Simulation summary

fcc Cu Σ5 (001) twist grain boundary containing Mn, 1 solute atom per 0.64 nm² by DFT (r2SCAN) (remark: not checked against measurements) → E(solute at its most stable site on either fracture surface) − E(solute on a substitutional site in bulk Cu) -0.17 eV